Simulation summary

r²SCAN+D3(BJ)-ATM run on Sc₈C₅ (space group C2/m, #12), neutral vacant Sc site (site 3 of 3), calculated in a cell of 26 atoms finished: electronic density of states near the Fermi level (within about 0.4 eV) = 0.357 states/eV per atom
optB88-vdW run on luzonite (Cu₃AsS₄), substitutional Cd impurity at the As site, on 1 of 4 sublattice sites finished: electronic density of states near the Fermi level (within about 0.4 eV) = 0.462 states/eV per atom
r²SCAN run on V₆RuCo (space group Pm3̄, #200), substitutional Ir impurity at the Co site, on 1 of 4 sublattice sites finished: electronic density of states near the Fermi level (within about 0.4 eV) = 0.806 states/eV per atom
GGA-PBEsol run on Pd₂CuAl (space group I4/mmm, #139), substitutional Fe impurity at the Pd site, dopant: Fe, 6.25% finished: electronic density of states near the Fermi level (within about 0.4 eV) = 0.332 states/eV per atom, spin polarization P close to the Fermi level = -23.67 %, total magnetic moment per cell = 1.679 Bohr magnetons, largest atomic spin magnetic moment = 2.130 Bohr magnetons
HISS run on TaNb2CN2 (space group P3m1), Se substituting for C (site 1 of 2), 1 in 8 finished: electronic density of states near the Fermi level (within about 0.4 eV) = 0.229 states/eV per atom
HSE run on Ta₂Mo₃ (space group I4/mmm, #139) finished: electronic density of states near the Fermi level (within about 0.4 eV) = 0.477 states/eV per atom
BEEF-vdW run on MnRh4NiGa2 (space group P4/mmm), neutral Ga vacancy (site 1 of 2), 32-atom cell finished: electronic density of states near the Fermi level (within about 0.4 eV) = 0.855 states/eV per atom, spin polarization P close to the Fermi level = 5.19 %, total magnetic moment per cell = 24.18 Bohr magnetons, largest atomic spin magnetic moment = 3.497 Bohr magnetons
GGA-PBEsol run on NiAs-type IrSn (space group P6₃/mmc, #194), substitutional Sb impurity at the Ir site, dopant: Sb, 5.56% finished: electronic density of states near the Fermi level (within about 0.4 eV) = 0.460 states/eV per atom
optB86b-vdW run on LaCu₃ (space group P6₃/mmc, #194) finished: electronic density of states near the Fermi level (within about 0.4 eV) = 0.604 states/eV per atom
LDA+SOC run on U2Fe2Sn (space group P4/mbm), In substituting for Sn, 25% In (remark: doubtful: the average over energy may be far from the value at the Fermi level itself, and can even change the other way) finished: electronic density of states near the Fermi level (within about 0.4 eV) = 1.589 states/eV per atom
HSE run on Ba₂Rh₃IrSn₄ (space group P4̄m2, #115), substitutional Cd impurity at the Sn site (site 2 of 3), on 1 of 16 sublattice sites finished: electronic density of states near the Fermi level (within about 0.4 eV) = 0.453 states/eV per atom
r²SCAN run on Ag₃BiS₂Se₂ (space group P1, #1) finished: electronic density of states near the Fermi level (within about 0.4 eV) = 0.539 states/eV per atom